Computed values

1. wurtzite AlN with Ga on 12.5% of the cation sites and Lu on 12.5% of the cation sites, stress-free, one quasi-random Al36Ga6Lu6N48 cell: r2SCAN+rVV10 average Born dynamical charge of N transverse to the c axis -2.61 e, average cc component of the Born effective charge tensor of N -2.76 e
2. Be-Si co-doped wurtzite GaN with 8.33% Be and 8.33% Si on the cation sites, 0 GPa, Ga₄₀Be₄Si₄N₄₈ quasirandom supercell, single configuration: r2SCAN+rVV10 average Born dynamical charge of N transverse to the c axis -2.61 e, average cc component of the Born effective charge tensor of N -2.73 e
3. wurtzite AlN with Mg on 25% of the cation sites and Ta on 12.5% of the cation sites, stress-free, one quasi-random Al30Mg12Ta6N48 cell: r2SCAN+rVV10 average Born dynamical charge of N transverse to the c axis -2.57 e, average cc component of the Born effective charge tensor of N -2.77 e
4. wurtzite Al₀.₈₃Sc₀.₁₇N alloyed with Ga at 8.33% of the cation sites, 0 GPa, Al₃₆Sc₈Ga₄N₄₈ quasirandom supercell, single configuration: r2SCAN+rVV10 average Born dynamical charge of N transverse to the c axis -2.65 e, average cc component of the Born effective charge tensor of N -2.81 e
5. wurtzite Al₀.₆₇Sc₀.₃₃N alloyed with Y at 8.33% of the cation sites, (0001)-oriented film at +2% biaxial strain, single Al₂₈Sc₁₆Y₄N₄₈ special quasirandom structure: r2SCAN+rVV10 average Born dynamical charge of N transverse to the c axis -2.82 e, average cc component of the Born effective charge tensor of N -3.04 e
6. Sr-Ti co-doped wurtzite AlN with 4.17% Sr and 4.17% Ti on the cation sites, 0 GPa, Al₄₄Sr₂Ti₂N₄₈ quasirandom supercell, single configuration: r2SCAN+rVV10 average Born dynamical charge of N transverse to the c axis -2.59 e, average cc component of the Born effective charge tensor of N -2.75 e
7. wurtzite Al0.75Sc0.25N with Zn on 6.25% of the cation sites and compensating vacancies on 2.08% of the N sites, stress-free, one quasi-random Al33Sc12Zn3N47 cell: r2SCAN+rVV10 average Born dynamical charge of N transverse to the c axis -2.69 e, average cc component of the Born effective charge tensor of N -2.83 e
8. wurtzite Al0.67Sc0.33N with Si on 6.25% of the cation sites and compensating vacancies on 2.08% of the cation sites, stress-free, one quasi-random Al28Sc16Si3N48 cell: r2SCAN+rVV10 average Born dynamical charge of N transverse to the c axis -2.75 e, average cc component of the Born effective charge tensor of N -2.91 e
9. wurtzite Al₀.₇₅Sc₀.₂₅N with Be on 18.8% of the cation sites and compensating vacancies on 6.25% of the N sites, 0 GPa, Al₂₇Sc₁₂Be₉N₄₅ quasirandom supercell, single configuration: r2SCAN+rVV10 average Born dynamical charge of N transverse to the c axis -2.67 e, average cc component of the Born effective charge tensor of N -2.86 e
10. wurtzite Al₀.₆₇Sc₀.₃₃N alloyed with La at 8.33% of the cation sites, (0001)-oriented film at 0% biaxial strain, single Al₂₈Sc₁₆La₄N₄₈ special quasirandom structure: r2SCAN+rVV10 average Born dynamical charge of N transverse to the c axis -2.90 e, average cc component of the Born effective charge tensor of N -3.02 e
11. Zn-Ti co-doped wurtzite GaN with 25% Zn and 25% Ti on the cation sites, 0 GPa, Ga₂₄Zn₁₂Ti₁₂N₄₈ quasirandom supercell, single configuration: r2SCAN+rVV10 average Born dynamical charge of N transverse to the c axis -2.80 e, average cc component of the Born effective charge tensor of N -2.95 e
12. Mg-Zr co-doped wurtzite GaN with 16.7% Mg and 16.7% Zr on the cation sites, (0001)-oriented film at +2% biaxial strain, single Ga₃₂Mg₈Zr₈N₄₈ special quasirandom structure: r2SCAN+rVV10 average Born dynamical charge of N transverse to the c axis -2.77 e, average cc component of the Born effective charge tensor of N -2.97 e
13. Mg-Ti co-doped wurtzite AlN with 8.33% Mg and 8.33% Ti on the cation sites, (0001)-oriented film at +1% biaxial strain, single Al₄₀Mg₄Ti₄N₄₈ special quasirandom structure: r2SCAN+rVV10 average Born dynamical charge of N transverse to the c axis -2.59 e, average cc component of the Born effective charge tensor of N -2.80 e
14. Mg-Zr co-doped wurtzite GaN with 4.17% Mg and 4.17% Zr on the cation sites, 0 GPa, Ga₄₄Mg₂Zr₂N₄₈ quasirandom supercell, single configuration: r2SCAN+rVV10 average Born dynamical charge of N transverse to the c axis -2.66 e, average cc component of the Born effective charge tensor of N -2.81 e
15. Zn-Hf co-doped wurtzite AlN with 16.7% Zn and 16.7% Hf on the cation sites, (0001)-oriented film at +1% biaxial strain, single Al₃₂Zn₈Hf₈N₄₈ special quasirandom structure: r2SCAN+rVV10 average Born dynamical charge of N transverse to the c axis -2.67 e, average cc component of the Born effective charge tensor of N -2.88 e
16. wurtzite AlN with Mg on 12.5% of the cation sites and Zr on 12.5% of the cation sites, stress-free, one quasi-random Al36Mg6Zr6N48 cell: r2SCAN+rVV10 average Born dynamical charge of N transverse to the c axis -2.65 e, average cc component of the Born effective charge tensor of N -2.84 e